First-principles data

ZnS(110) (B3 structure) with a partially dissociated H2S layer (1:1 with surface Zn, one-third present as SH + H), band of the wag of SH2 bonded to Zn (mixed with the rock of SH2 bonded to Zn; the higher in wavenumber of 2 such; one mode per cell) at the reacting site after the step S-H* + HfCl4 → S-HfCl3* + HCl, cell area 1.2 nm² | rev-vdW-DF2 (remark: the product may have lower forms) | harmonic normal-mode frequency: 536 1/cm
α-As2Se3, Cd substitutional on As (CdAs), site 4e (3 × Se, mean bond length 2.42 Å) | r2SCAN+rVV10 | Bader charge of the Cd atom in charge state +3: 0.84 e | Bader charge of the Cd atom in charge state +1: 0.84 e | Bader charge of the Cd atom in charge state -1: 0.78 e
bare Ru(0001), C atom (in C6H5S; bonded to H and 2 C, and to Ru of the surface; C-C 1.44 Å, C-surface Ru 2.18 Å; one of 2 alike) of reacted PhSH (split into C6H5S (on Ru) and H (on Ru)), coverage 0.99 per nm² | PBEsol ΔSCF on r2SCAN+rVV10 geometries (remark: not checked against measurements; other products may be lower) | core-level C 1s binding-energy shift (relative to C bonded to H and 2 C in gaseous PhSH, C-C 1.39 Å, the higher in binding energy of 2 such, after adding the adsorbate-free surface's work function): -0.97 eV
a-Al2O3/a-InGaZnO4 stack, Al atom (bonded to 5 O at 1.79 to 2.04 Å; 1.9 Å from the defect's centre; 5.0 Å into the amorphous Al2O3 from the interface) at an O vacancy (charge 0; 4.3 Å into the amorphous Al2O3 from the interface) in a stack | HSE06 ΔSCF (remark: atoms' shifts narrowly missed their lab check; one small model of the interface; the frozen core made Al's shifts 12% off in test molecules) | Al 2p XPS peak shift toward higher binding energy from the average position inside the amorphous Al2O3 before the defect is introduced: -0.99 eV
a-In-Ga-O (cation ratio In:Ga = 1:2), In atom (bonded to 5 O; 2.50 Å from the defect) at interstitial H (charge -1; as H on metal; nearest metals Ga at 1.6 Å, In at 2.5 Å, Ga at 2.7 Å, Ga at 2.8 Å and In at 3.5 Å) | r²SCAN (remark: not checked against measurements; a learned potential made the glass; usually not the lowest form at this charge; includes a lasting rearrangement of the glass; without the cell's charged background, about 0.2 eV higher per unit of positive charge; with the core hole its sign may differ) | In 1s binding energy shift in the initial-state approximation, relative to the In mean in the pristine film: -0.31 eV | ΔEB(In 1s, initial state) with respect to the same site in the defect-free cell: 0.14 eV
4-layer stack of H-MoTe2 in AbA CaC AcA CaC stacking, sites labeled bottom to top, uppercase for anions and lowercase for cations | optB86b-vdW (remark: not checked against measurements; sensitive to the choice of valence shells) | interlayer binding energy per unit area per interface: 25.71 meV/Å²
bare GaAs(110), etch step *Ga + *AsH2 + HBr(g) → *Ga-Br + AsH3(g) (HBr turning AsH2 into AsH3; once the site has reacted with 2 HBr), 1.35 nm² cell | HSE06-D3(BJ)//r2SCAN+rVV10 (remark: not checked against measurements; a better way to the gas may need less; the barrier may be largely the molecule's release from another site) | overall energy barrier (largest increase from any state to a subsequent one, including desorption): 1.22 eV
ZrC (space group Fm-3m), Pd in solid solution, rich limits from the elemental reference phases or the onset of spontaneous vacancy formation, neglecting secondary compound phases | optB86b-vdW on r2SCAN geometries (remark: not checked against measurements) | equilibrium Ea for interstitial diffusion from the ground-state site, Zr-rich: 5.73 eV | equilibrium Ea for interstitial diffusion from the ground-state site, C-rich: 4.63 eV
a-In-Zn-O (cation ratio In:Zn = 1:1), O atom (bonded to 2 In and 2 Zn; 3.84 Å from the defect) at interstitial H (charge +1; as a hydroxyl; nearest metals In at 2.6 Å, Zn at 2.6 Å, In at 2.6 Å, In at 2.7 Å and In at 3.2 Å) | r²SCAN (remark: such values missed their lab check; a learned potential made the glass) | ¹⁷O C_Q: 2.12 MHz | quadrupolar asymmetry: 0.58
bare Ti(0001) surface, C atom (in C4H10NSi; bonded to 2 H and Si, and to 3 Ti of the surface) of reacted SiMe2(NMe2)2 (split into C4H10NSi (on Ti), 2 × H (on Ti) and C2H6N (on Ti)), θ = 0.84 nm⁻² | r2SCAN on r2SCAN+rVV10 geometries (remark: other products may be lower) | Bader atomic charge q(C) in the electronic ground state: -1.36 e | Q_Bader of C (final state, incl. core-hole charge): -1.66 e | Bader electron gain ΔN of the adsorbate in response to core ionization (overestimates the transferred charge): 0.66
CoAl (space group Pm-3m), He migration by the interstitial mechanism | r2SCAN + harmonic transition-state theory (remark: not checked against measurements; run without spin, though r2SCAN would give the crystal moments; the barrier differs much at the rougher settings that chose the path; most of the impurity would be trapped at vacancies, so a measured diffusivity would be lower) | log10 diffusivity (m²/s, T = 100 °C): -10.0 | log10 diffusivity (m²/s, T = 400 °C): -8.2 | log10 diffusivity (m²/s, T = 800 °C): -7.4 | Arrhenius activation energy Ea of diffusion at 400 °C: 0.30 eV | common logarithm of the diffusion frequency factor D₀ in m²/s at 400 °C: -6.0
TaSi2 (space group P6222), Rh migration by the vacancy mechanism, on Ta's site, paired with a vacancy of Ta | RPBE on r2SCAN geometries (remark: not checked against measurements; an upper bound; a lower path may be missing; activation energies built on it missed their lab check) | activation energy for migration in three dimensions: 5.20 eV | highest saddle-point energy for solute jumps, relative to the most stable solute–vacancy pair: 3.36 eV
HfZrO4 (space group Pc), Al on Zr's site next to Y on Hf's site, polar orthorhombic phase, Hf and Zr in alternate (001) planes, charge -2, atom: Y with 7 O at 2.14 to 2.41 Å, part of the defect | HSE06 ΔSCF on r2SCAN geometries (remark: such values missed their lab check, which had only other elements) | ΔEB(Y 3d) relative to Y_Hf (q = -1): -0.03 eV
SiO2 on Si0.75Ge0.25(001) strained to Si, Ge atom (bonded to 4 Si at 2.39 to 2.54 Å; 2.3 Å from the defect's centre; 0.5 Å into the Si0.75Ge0.25 from the interface) at a Ge vacancy (charge -1; spin moment 1 μB; 2.1 Å into the Si0.75Ge0.25 from the interface) in a stack | r2SCAN ΔSCF on HSE06 geometries (remark: atoms' shifts narrowly missed their lab check; one small model of the interface; the alloy is an ordered stand-in; the mean of any spin-split line) | Ge 2p CLS vs. the same atom with the defect absent: -0.58 eV
InAs (F-43m) with Cl replacing 3.12% of the As atoms (5.6×10²⁰ cm⁻³), periodic array of neutral dopants, at the undoped r2SCAN+rVV10 lattice, site symmetry mm2, no spin-orbit coupling | LAK on r2SCAN geometries (remark: not checked against measurements; the host is distorted throughout the cell) | shift of the valence band maximum on doping, referenced to the host atomic cores: -0.046 eV | unfolded weight at the valence band edge Ev: 87 % | Cl character of the VBM: 0.7 % | CBM energy of the doped crystal relative to the pristine CBM, after alignment at the host cores: 0.218 eV | remaining spectral weight at the bottom of the conduction band: 71 % | CBM weight on Cl: 0.7 %
the aqueous cleavage of the Ti-O bond of Ti(OH)3-OTi(OH)3 (a cluster model of TiO2) by HF, no further explicit waters, etchant at 1 mol/L, a path on which the metal first binds the new group | ωB97M-V/SMD//B3LYP-D4 (remark: this method missed its lab check; includes the metal's uptake of water; the metal may hold too few waters; forms with a further bridge, which can be much lower, were left out) | electronic energy of the reactant complex relative to the isolated reactants: -42.7 kJ/mol | ΔE_elec of TS1 (Ti–F formation, H transfer) vs. separated reactants: -36.9 kJ/mol | electronic energy of intermediate I1 (bond retained, non-aqua ligand newly attached to the metal) measured from the separated-reactant limit: -95.6 kJ/mol | ΔE(TS2, 2 H transfers) relative to separated reactants: -23.0 kJ/mol | ΔE_elec (separated reactants → Int2, bond intact, new metal-bound group other than H2O): -63.6 kJ/mol | electronic energy of the third transition state (Ti–O bond breaking) with respect to the separated reactants: -49.4 kJ/mol
gas-phase ligand exchange MoCp2Cl2 + SiH3N(CH3)2 → Mo(N(CH3)2)Cp2Cl + SiH3Cl | ωB97M-V//ωB97X-D3(BJ) (remark: not checked against measurements; part of the path wasn't followed, so the barrier may be higher) | ΔHTS (298 K, singlet, step 1 of 2, vs. separated reactants): 135.6 kJ/mol
CH3C(O)O* + O* -> CH2C(O)O* + OH* on Pt (111) | rev-vdW-DF2 (remark: not checked against measurements) | reaction energy at infinite separation of the adsorbed species: 0.63 eV
elementary step SiI2* → SiI* + I* at the Co/Si-terminated (110) surface of CoSi2 | rev-vdW-DF2 | d(I–Si) at the transition state for the bond being cleaved: 3.32 Å | abs(ν_imag) at the TS, rigid slab: 54 1/cm | q_ads(TS), net Bader charge: -0.05 e | zero-point energy contribution to the forward activation barrier: 0.00 eV
amorphous In-Zn oxide (In:Zn = 2:1), In atom (bonded to 5 O; to 6 O without the defect; 2.48 Å from the defect) at an O vacancy (charge +2; the missing O was bonded to 3 In; nearest metals In at 2.4 Å, In at 2.5 Å, Zn at 2.8 Å, In at 3.2 Å and In at 3.4 Å) | LAK on r2SCAN geometries (remark: such values missed their lab check, which had only other elements; a learned potential made the glass) | C_Q (e²qQ/h) of ¹¹⁵In: -175 MHz
aqueous Ti-O scission with HF2⁻ as the etching species (Ti(OH)F2-OTi(OH)3 cluster for TiO2), pathway with the entering group first bound to the metal, at 1 M etchant with 3 more explicit waters | ωB97M-V/SMD//B3LYP-D4 (remark: this method missed its lab check; the metal has fewer neighbors than in many solids, so may react far more easily than its film; the metal may hold too few waters; ωB97M-V's barriers on metals are below measured ones; forms with a further bridge, which can be much lower, were left out) | gas-phase electronic energy term in the Gibbs free energy barrier ΔG‡ at 25 °C: 65.9 kJ/mol | continuum solvation contribution to ΔG‡ at 25 °C: 0.6 kJ/mol | zero-point energy contribution to the Gibbs free energy of activation at 25 °C: -6.5 kJ/mol | thermal enthalpy contribution to ΔG‡ at 25 °C: -5.5 kJ/mol | −TΔ‡S (25 °C): 10.8 kJ/mol
α-Al2O3 (space group R-3c), La on Al's site next to a vacancy of O, charge +1, spin 1/2, about C1 symmetry, nucleus: Al with 5 O at 1.78 to 2.00 Å, 2.94 Å from the atom with the most spin | DD-PBE0 on HSE06 geometries (remark: the isotropic part lacks core polarization) | isotropic ²⁷Al HFCC: 81.9 MHz | ²⁷Al anisotropic hyperfine constant b (A∥ = a + 2b): 10.6 MHz
clean (010) surface of β-Ga2O3, surface Ga atom (bonded to 3 O, and to Cl of the adsorbate; 0.2 Å below the adsorbate-free surface's top heavy atom) beside reacted HCl (split into Cl (on Ga) and H (on O)), θ = 0.73 nm⁻² | PBEsol ΔSCF on r2SCAN+rVV10 geometries (remark: its lab check passed, but had no case like this; the surface is metastable, as it has a lower form; other products may be lower) | gallium 2p3/2 core-electron binding energy shift (ΔCEBE) from the same level in the substrate: 0.04 eV
one Al atom on free-standing monolayer 1T-SnS2 with two S vacancies, one in each face and as close as they can be | RPBE on r2SCAN+rVV10 geometries (remark: the same calculation in r2SCAN+rVV10 missed its lab check; a lower state that displaces an atom of the sheet isn't counted) | binding strength at the deepest site, measured from the isolated atom (positive if bound): 2.84 eV
AlN, complex of a B substitutional on Al and a Si substitutional on Al (BAl–SiAl), charge -1, atom: N with 1 Si at 1.68 Å and 2 Al at 1.84 to 1.85 Å, 1.7 Å from the defect | HSE06 ΔSCF on r2SCAN geometries (remark: such values missed their lab check) | N 1s core-electron binding energy shift (ΔCEBE) relative to the pristine lattice: -1.20 eV
interstitial H in the subsurface region of the Si-terminated h-MoSi2(10-11) surface, 7 H adatoms per cell (9.8 nm⁻²), the most weakly bound one moved to its preferred subsurface site no deeper than 2.15 Å while the rest remain adsorbed | RPBE on rescaled rev-vdW-DF2 geometries (remark: the same calculation in rev-vdW-DF2 missed its lab check on pure metals) | energy relative to the adsorbed state H*: 1.15 eV
interstitial H in amorphous In2O3 (in cells of 150 atoms), 150-atom supercell, sample 4 | r²SCAN (remark: a learned potential made the glass; not checked against measurements) | all-O-site mean energy relative to the global minimum found, q = +1: 0.81 eV | standard deviation of the energy distribution over all O sites, +1 charge state: 0.32 eV
a-Ga-Zn-O (cation ratio Ga:Zn = 1:2), O atom (neighbours Ga at 1.83 Å (which has 4 O), Ga at 1.83 Å (4 O), Zn at 2.00 Å (5 O)), quenched sample no. 4, free of defects | HSE06 ΔSCF on r2SCAN geometries (remark: not checked against measurements; a learned potential made the glass) | EB(O 1s) − ⟨EB(O 1s, defect-free film)⟩: 0.17 eV
Au/ZrN(100) (single adatom, bare surface) | rev-vdW-DF2 (remark: the same calculation in r2SCAN+rVV10 missed its lab check on metal adatoms; the program warned about an electronic state) | ΔE_ads from the free atom (negative = exothermic): -3.220 eV
elementary step AlH(CH3)2* → Al(CH3)2* + H* on the Al-terminated (110) surface of Al3Ti at a preadsorbed Al coverage of 17.1 nm⁻², surface cell area 1.4 nm² | optB88-vdW//rev-vdW-DF2 (remark: this method puts whole depositions too far uphill) | reaction energy at infinite separation of the adsorbed species: 0.31 eV
layered h-AlN (constrained flat) doped with 4.17 cat.% Zn and with O on 4.17% of the anion sites, fully relaxed Al46Zn2N46O2 supercell, one special quasi-random structure | r2SCAN+rVV10 | volume per cation: 19.51 Å3 | c/a axial ratio: 1.261
amorphous 2:3:1 indium-gallium-zinc oxide, quenched sample no. 4, free of defects | HSE06 ΔSCF on r2SCAN geometries (remark: such values missed their lab check; a learned potential made the glass) | shift of the mean ΔBE (O 1s − In 3d) from its value in crystalline In2O3: 0.09 eV | change in mean [BE(O 1s) − BE(Ga 2p)] vs. crystalline β-Ga2O3: -0.19 eV | shift of the mean ΔBE (O 1s − Zn 2p) from its value in crystalline ZnO: -0.11 eV